Simulation summary

With r2SCAN molecular dynamics, we obtain for one impact of a neutral 25 eV Ar atom on Si(100)-(2×1), with one F on each dimer atom (incident along the normal, aimed at a point 0.1 Å from the highest atom, which is F, on a line that passes 0.11 Å from F 1.5 Å above the top and 0.60 Å from Si at the top, slab at 0 K, depths below the host's highest atom, negative above it) (remark: one trajectory, not a mean) a potential energy change ΔV at 88.1 fs along the trajectory of 12.67 eV, a potential energy change ΔV at 129.5 fs along the trajectory of 18.94 eV, a potential energy change ΔV at 213.5 fs along the trajectory of 14.06 eV, a potential energy change ΔV at 294.3 fs along the trajectory of 12.20 eV, a potential energy change ΔV at 387.3 fs along the trajectory of 10.53 eV and a potential energy change ΔV at 441.3 fs along the trajectory of 10.09 eV.